{"formula": "elementary step Pt(PF3)* → Pt* + PF3* on the Si termination of PtSi(011) (cell with b < a < c)", "xc": "harmonic transition-state theory on r2SCAN+rVV10//rev-vdW-DF2", "remark": "the same calculation in rev-vdW-DF2 missed its lab check on barriers", "log10 of the forward rate constant in s⁻¹ (200 °C)": -6.1, "log10 of the forward rate constant in s⁻¹ (300 °C)": -2.6, "log10 of the forward rate constant in s⁻¹ (400 °C)": -0.2, "log10 of the backward rate constant in s⁻¹ (300 °C, per site at unit coverages)": 11.6}
{"formula": "decomposition of surface-bound CCHCHCHCO to surface-bound CCHCHCHC and oxygen adatom on Ni(111)", "xc": "r2SCAN+rVV10//rev-vdW-DF2", "remark": "not checked against measurements", "reaction energy (each species adsorbed separately) [eV]": -0.62}
{"formula": "amorphous carbon-doped silicon oxide (SiCOH) with a methyl/Si molar ratio of one third (represented by Si30C10O55H30)", "case": "reaction Si-O + NH3 → Si-NH2 + H-O of one molecule with one Si-O bond, at one 1.63 Å bond selected for a low product energy, attacked Si coordinated by 3 O and 1 C, leaving O by 2 Si, Si–O–Si angle 151°", "xc": "rev-vdW-DF2 on r2SCAN+rVV10 geometries", "remark": "not checked against measurements; the glass is a bond-switching model", "energy of the molecule beside the bond before it reacts (relative to the free gas and the empty glass) [eV]": -0.17}
{"formula": "Rh(111) with 4.0 Cl per nm² on its terrace", "case": "etch step *RhCl2 + *Cl → RhCl3(g) (the Rh is an adatom, and takes Cl from the terrace), 0.99 nm² cell", "xc": "rev-vdW-DF2//r2SCAN+rVV10", "remark": "not checked against measurements; a higher saddle may lie on the way; its electronic state is in doubt; r2SCAN+rVV10's magnetism here may be an artefact; the open-shell product is less sure", "overall barrier (largest rise from any state to a later one, desorption included) [eV]": 4.81}
{"formula": "lanthanum-doped In2O3 (Ia-3) with [La_In] = 1.9×10²¹ cm⁻³ (6.25% of that sublattice)", "case": "charge-neutral periodic doping, site bonded to 6 oxygen atoms, cell fixed to the undoped r2SCAN lattice, dopant site symmetry 2, no spin-orbit interaction", "xc": "TASK on r2SCAN geometries", "remark": "the same calculation in HSE06 missed its lab check; another form is close in energy, and other methods may prefer it; other states lie between the host-like edges", "calculated change in the band gap on doping (between the host-like band edges) [eV]": 0.295}
{"formula": "the aqueous cleavage of the Ge-H bond of GeH(GeH3)2-H (a cluster model of germanium) by OH⁻ with N(CH3)4⁺", "case": "3 further explicit waters, etchant at 1 mol/L, its parts already together, direct path with no adduct", "xc": "PBE0-D3(BJ)/SMD//B3LYP-D4", "remark": "this method missed its lab check", "Gibbs energy of the reactant complex relative to the separated reactants (25 °C) [kJ/mol]": 19.8, "Gibbs energy of the intermediate relative to the separated reactants (with the bond broken and a new group on the center, 25 °C) [kJ/mol]": 105.8, "Gibbs energy of the product complex relative to the separated reactants (25 °C) [kJ/mol]": 17.1}
{"formula": "the reaction Al(CH3CH(CH2)CH3)* + H* → Al* + CH3CH(CH3)CH3* on Al/Co-terminated CoAl(110)", "xc": "RPBE//rev-vdW-DF2", "remark": "this method puts whole depositions too far uphill", "reaction energy (each species adsorbed separately) [eV]": 0.95}
{"formula": "Si(SiH3)3-H + CH3COOOH reaction (Si-H oxidation in water, cluster model of Si)", "case": "etchant conc. 1 M, single-step oxidation, 3 added explicit H₂O", "xc": "DLPNO-CCSD(T)/CBS//B3LYP-D4 plus ωB97M-V/SMD solvation", "remark": "this method missed its lab check; the change with temperature is unreliable; B3LYP-D4 and ωB97M-V disagree, so the saddle may be misplaced", "log10 of the Eyring rate per bond in s⁻¹ (80 °C, 1 mol/L of etchant)": -6.8}
{"formula": "a-InGaZnO4", "case": "O atom (bonded to 3 In and 1 Zn; 3.10 Å from the defect) at interstitial H (charge -1; as a hydroxyl; nearest metals Ga at 2.7 Å, In at 2.8 Å, In at 2.8 Å, Zn at 2.9 Å and In at 2.9 Å)", "xc": "HSE06 on r2SCAN geometries", "remark": "such values missed their lab check; a learned potential made the glass; it may ionize in a larger cell; metals trap two of the electrons, and in HSE06 such forms are almost never as stable as charge +1", "quadrupole coupling C_Q of ¹⁷O [MHz]": -2.66}
{"formula": "gaseous MnMe(CO)2⁻", "case": "quartet, anion of: dicarbonyl(methyl)manganese", "xc": "ωB97M-V//ωB97X-D3(BJ)", "remark": "the doublet is spin-contaminated, so the true gap may differ much; spin-contaminated", "electronic energy of the doublet relative to the quartet [eV]": 0.49}
{"formula": "adsorbate-free Co(0001)", "case": "S atom (in CH3O2S; bonded to 2 O and C, and to Co of the surface) of reacted MeSO3H (split into CH3O2S (on Co) and OH (on Co)), adsorbed at an areal density of 1.19/nm²", "xc": "RPBE ΔSCF on r2SCAN+rVV10 geometries", "remark": "its lab check passed, but had no case like this; other products may be lower", "core-level S 2p3/2 binding energy (from the Fermi level, calibrated to one measured line) [eV]": 166.02}
{"formula": "a single Ru adatom on W(110)", "xc": "DFT-PBEsol", "remark": "the same calculation in r2SCAN+rVV10 missed its lab check on barriers", "hopping diffusion barrier in the easiest direction [eV]": 0.876}
{"formula": "interstitial cobalt within the layer of free-standing single-layer 2H-WS2", "xc": "DFT-HSE06", "remark": "the same atoms are lower as another defect; a hybrid suits the metal reservoir poorly; not checked against measurements", "formation energy when neutral (from hcp Co) [eV]": 6.26}
{"formula": "bixbyite In2O3", "case": "complex formed by oxygen-site fluorine and an indium vacancy, charge -1, spin 1/2, on the In site with 6 O at a mean 2.19 Å, about C1 symmetry, nucleus: In with 6 O at 2.05 to 2.28 Å, 2.28 Å from the atom with the most spin", "xc": "PBEsol on HSE06 geometries", "remark": "this charge is never the stable one; the isotropic part lacks core polarization", "isotropic ¹¹⁵In hyperfine coupling a [MHz]": -70.4, "axial ¹¹⁵In hyperfine coupling b (A∥ = a + 2b) [MHz]": -1.96}
{"formula": "adsorbate-free Ru(0001)", "case": "F atom (bonded to Hf, and to Ru of the surface; one of 3 alike) of intact adsorbed HfF4, adsorbed at an areal density of 0.99/nm²", "xc": "r2SCAN ΔSCF on r2SCAN+rVV10 geometries", "remark": "not checked against measurements", "core-level F 1s binding-energy shift (relative to F bonded to Hf in gaseous HfF4, after adding the adsorbate-free surface's work function) [eV]": -3.50, "initial-state part of the F 1s shift (relative to F bonded to Hf in gaseous HfF4, after adding the adsorbate-free surface's work function) [eV]": -0.40, "final-state (screening) part of the F 1s shift (relative to F bonded to Hf in gaseous HfF4, after adding the adsorbate-free surface's work function) [eV]": -3.10}
{"formula": "excess Ir atom in non-crystalline Pd80Si20", "case": "initially placed in the largest voids and relaxed, averaged over sites", "xc": "RPBE on r2SCAN geometries", "remark": "the same calculation in r2SCAN missed its lab check; a learned potential made the glass; some hops end in hardly any well; single hops understate the barrier to diffusion", "barrier of the easiest single hop [eV]": 0.97}
{"formula": "aqueous cleavage of the Si-N bond of Si(NH2)3-N(SiH3)2 (a cluster model of silicon nitride) by water (helped by NH4⁺)", "case": "3 extra explicit H2O, [etchant] = 1 M, associative alternative to the lowest pathway found", "xc": "PBE0-D3(BJ)/SMD//B3LYP-D4", "remark": "this method missed its lab check; ωB97M-V's Si-N barriers are far below those from measured etch rates", "Gibbs energy barrier at 25 °C (largest rise from the reactants or any minimum reached first) [kJ/mol]": 84.4}
{"formula": "amorphous In-Ga-Zn-O (In:Ga:Zn = 2:1:1)", "case": "In atom (neighbours O at 2.05, 2.06, 2.13, 2.14 and 2.20 Å; nearest metal In at 3.20 Å; 2.44 Å from the defect) at interstitial H (charge +1; as a hydroxyl; nearest metals Ga at 2.3 Å, In at 2.4 Å, Ga at 2.5 Å, Ga at 2.8 Å and In at 3.0 Å)", "xc": "DFT-r2SCAN", "remark": "such values missed their lab check, which had only other elements; a learned potential made the glass; the sign means little, as η is near 1", "quadrupole coupling C_Q of ¹¹⁵In [MHz]": 118, "field-gradient asymmetry η": 0.89}
{"formula": "the reaction MoHCp2* → MoCp2* + H* on Si-terminated Mo3Si(110)", "xc": "rev-vdW-DF2", "remark": "this method missed its lab check", "activation barrier from the adsorbed reactant [eV]": 0.51}
{"formula": "SiO2(101) (α-cristobalite, 4.9 single silanols/nm²)", "case": "band of the O-H stretch of OH bonded to Hf and Si (one mode per cell) at the reacting site after the step O-HfCl3* + NH3 → O-HfCl2(NH2)* + HCl (earlier: HfCl4 binds at O-H and loses Cl as HCl), cell area 1.6 nm²", "xc": "r2SCAN+rVV10", "remark": "such values missed their lab check in r2SCAN+rVV10; the product may have lower forms", "harmonic wavenumber [cm-1]": 3663, "anharmonic wavenumber (Morse estimate) [cm-1]": 3469, "harmonic wavenumber with D in place of H [cm-1]": 2666}
{"formula": "gaseous SiOCl", "case": "name: chlorooxosilicon", "xc": "CCSD(T)//ωB97X-D3(BJ)", "adiabatic ionization energy [eV]": 9.25}
{"formula": "LaPdSn2", "sg": "Cmcm", "case": "r2SCAN structure, axes a < c < b", "xc": "r2SCAN + Boltzmann transport with a constant mean free path", "remark": "not checked against measurements", "transverse orbital magnetoresistance Δρ/ρ (averaged over three axes, with field times mean free path at 100 T nm) [%]": 2.3, "transverse orbital magnetoresistance Δρ/ρ (averaged over three axes, with field times mean free path at 1000 T nm) [%]": 58, "longitudinal orbital magnetoresistance Δρ/ρ (averaged over three axes, with field times mean free path at 100 T nm) [%]": 1.0, "longitudinal orbital magnetoresistance Δρ/ρ (averaged over three axes, with field times mean free path at 1000 T nm) [%]": 20}
{"formula": "gaseous TaOCl⁺", "case": "doublet, cation of: chlorooxotantalum", "xc": "ωB97X-D3(BJ)", "harmonic wavenumber (mode 1 of 3 in ascending order) [cm-1]": 229, "harmonic wavenumber (mode 2 of 3 in ascending order) [cm-1]": 474, "harmonic wavenumber (mode 3 of 3 in ascending order) [cm-1]": 1110}
{"formula": "α-Al2O3", "sg": "#167", "case": "complex formed by oxygen-site chlorine and oxygen-site nitrogen, charge 0, C1 symmetry, atom: the defect's N, with 4 Al as neighbours", "xc": "DFT-r2SCAN", "single-atom (Einstein) wavenumber (stiffest axis, with all other atoms held) [cm-1]": 847, "single-atom (Einstein) wavenumber (middle axis, with all other atoms held) [cm-1]": 743, "single-atom (Einstein) wavenumber (softest axis, with all other atoms held) [cm-1]": 570}
{"formula": "Hf0.5Zr0.5O2:Mg (Pca2₁, 6.25% cation-site substitution, 3.12% of O sites vacant for charge balance)", "case": "Hf15Zr15Mg2O62 SQS (one configuration), (001) film, in-plane strain -2% biaxial, single domain, long axis labelled 1, polarization axis labelled 3 with its sense taken from the fluorite parent", "xc": "DFT (LDA)", "remark": "not checked against measurements", "piezoelectric constant e33 [C/m²]": 0.36, "piezoelectric constant e31 [C/m²]": 1.74, "piezoelectric constant e32 [C/m²]": -1.40, "piezoelectric constant e15 [C/m²]": 0.38, "piezoelectric constant e24 [C/m²]": 1.07}
{"formula": "fragmentation of an adsorbed star-shaped C4 cluster into adsorbed CCC and a carbon adatom on silicon-terminated NbSi2(10-12)", "case": "star-C4: three bare carbon atoms around a fourth", "xc": "rev-vdW-DF2", "remark": "the surface itself rearranges", "C-C distance in the transition state (breaking bond) [Å]": 1.94, "magnitude of the transition state's imaginary frequency (rigid slab) [cm-1]": 424, "net Bader charge on the adsorbate in the transition state [e]": -4.69, "zero-point correction to the forward barrier [eV]": -0.07}
{"formula": "stack of MoS2, MoS2 and WS2 (bottom to top) in AbA BcB CaC stacking", "case": "sites labeled bottom to top, uppercase for anions and lowercase for cations, strained to the same lattice parameter", "xc": "r2SCAN+rVV10", "remark": "not checked against measurements", "share of the conduction band minimum on layer 2 from the bottom [%]": 0.00, "share of the conduction band minimum on layer 3 from the bottom [%]": 0.00}
{"formula": "one gallium atom on an unsupported, defect-free monolayer of InSe", "case": "at the saddle point for penetration through the sheet", "xc": "r2SCAN+rVV10", "distance from the sheet's mid-plane [Å]": 0.07, "Bader charge of Ga [e]": 0.09, "Hirshfeld moment of Ga [μB]": 0.14, "net spin moment [μB]": 1, "shortest Ga-In distance [Å]": 2.65, "deformation energy of the sheet [eV]": 2.09}
{"formula": "interstitial hydrogen in amorphous indium gallium zinc oxide (In:Ga:Zn = 4:2:3)", "case": "simulation cell of 168 atoms, sample ID 4, Fermi level at the conduction band bottom, energies vs. ½H2", "xc": "DFT-HSE06", "remark": "a learned potential made the glass; not checked against measurements", "formation energy at the most stable site (charge +1) [eV]": -1.48, "formation energy at the most stable site (charge -1, counting only the hydride at -1) [eV]": 0.61}
{"formula": "non-crystalline SiBCN with 8 atom % H (represented by Si28B24N54C8H10)", "case": "reaction B-N + NH3 → B-NH2 + H-N of one molecule with one B-N bond, at one 1.46 Å bond selected for its low-energy transition state, attacked B coordinated to 1 N and 2 C, leaving N to 1 B and 2 Si at 98° and 130° to that bond", "xc": "r2SCAN+rVV10", "remark": "the glass is a bond-switching model; this glass's gap and easiest reactions may be those of defects", "zero-point correction to the energy of the molecule beside the bond before it reacts (relative to the free gas and the empty glass) [eV]": 0.18}
{"formula": "amorphous In-Ga-Zn-O (In:Ga:Zn = 3:1:1)", "case": "O atom (neighbours In at 2.10 Å (which has 5 O), In at 2.12 Å (6 O), In at 2.12 Å (5 O); 2.23 Å from the defect) at an O vacancy (charge +2; the missing O was bonded to 3 In; nearest metals In at 2.2 Å, In at 2.2 Å, In at 2.7 Å, In at 3.4 Å and In at 3.6 Å), 1 eV broadening applied, energy calibrant: measured ZnO peak", "xc": "r2SCAN with a full core hole", "remark": "such values missed their lab check; a learned potential made the glass; includes a lasting rearrangement of the glass", "onset of the O K-edge absorption (where the cross-section reaches 0.25 Mb) [eV]": 531.46, "centroid of the O K-edge absorption (over 528 to 548 eV) [eV]": 538.06, "peak energy of the O K-edge absorption (1st of 3 peaks) [eV]": 532.9, "peak energy of the O K-edge absorption (2nd of 3 peaks) [eV]": 536.2, "peak energy of the O K-edge absorption (3rd of 3 peaks) [eV]": 539.7}
{"formula": "anatase TiO2:Ba (2 Ba replacing Ti, 2 O vacancies, 8-formula-unit cell)", "case": "lowest in energy of the arrangements tried, relaxed to σ_ij = 0, P-1 space group, indexed on the ideal anatase cell with a ≤ b", "xc": "DFT (LDA)", "remark": "the same calculation in PBEsol on the r2SCAN+rVV10 structure missed its lab check; the anatase cell is probably only metastable", "optical permittivity along a": 4.87, "optical permittivity along b": 4.46, "optical permittivity along c": 4.96}